First-principles data

Compound, System, Functional, Remark, Result
"OH/H-terminated Si(100)-(2×1) (one of each per dimer, all OH on the same side of the dimer row)", "Si atom (in Cl4Si2; bonded to Cl and Si, and to 2 O of the surface) of the adsorbed product of the step O-H* + O-Si(SiCl3)Cl2* → (O)2Si(SiCl3)Cl* + HCl (earlier: Si2Cl6 binds at O-H and loses Cl as HCl; SiCl3 = trichlorosilyl), coverage 0.85 per nm²", r²SCAN ΔSCF on r²SCAN+rVV10 geometries, "its lab check passed, but had no case like this; the surface is metastable, as it has a lower form; the product may have lower forms", "binding energy Eb of the silicon 2p3/2 level with respect to the vacuum level of the surface without adsorbates (calibrated to one measured line) 106.82 eV; ΔBE(Si 2p3/2) vs. the substrate peak 3.25 eV; initial-state component of the Si 2p3/2 binding energy shift with respect to the substrate line 1.79 eV; Si 2p3/2 XPS shift due to final-state effects, measured from the substrate's own peak 1.46 eV"
hydroxylated α-quartz SiO2(0001) (9.7 geminal OH/nm²), "Si atom (bonded to 2 F, and to O of the surface) of intact adsorbed SiF2, coverage 0.70 per nm²", HSE06 ΔSCF on r²SCAN+rVV10 geometries, "its lab check passed, but had no case like this", binding energy Eb of the silicon 2p3/2 level with respect to the vacuum level of the surface without adsorbates (calibrated to one measured line) 108.18 eV; ΔBE(Si 2p3/2) vs. the substrate peak -0.56 eV
adsorbate-free β-Si3N4(0001), "surface Si atom (bonded to 3 N, and to Cl of the adsorbate; 0.2 Å below the adsorbate-free surface's top heavy atom; one of 2 alike) beside reacted Si2Cl6 (split into Cl4Si2 (on N and Si) and 2 × Cl (on Si)), coverage 0.67 per nm²", r²SCAN ΔSCF on r²SCAN+rVV10 geometries, "its lab check passed, but had no case like this; the surface is metastable, as it has a lower form; other products may be lower", "binding energy Eb of the silicon 2p3/2 level with respect to the vacuum level of the surface without adsorbates (calibrated to one measured line) 107.68 eV; ΔBE(Si 2p3/2) vs. the substrate peak 0.87 eV; initial-state component of the Si 2p3/2 binding energy shift with respect to the substrate line 0.87 eV; Si 2p3/2 XPS shift due to final-state effects, measured from the substrate's own peak 0.00 eV"
clean (111) surface of platinum, "Si atom (in C5H16NSi2; bonded to N and 2 C, and to Pt of the surface) of reacted SiMe3(NHSiMe3) (split into C5H16NSi2 (on Pt) and CH3 (on Pt)), coverage 0.94 per nm²", r²SCAN ΔSCF on r²SCAN+rVV10 geometries, "its lab check passed, but had no case like this; other products may be lower", "EB(Si 2p3/2) (EF = 0, calibrated to one experimental line) 100.04 eV"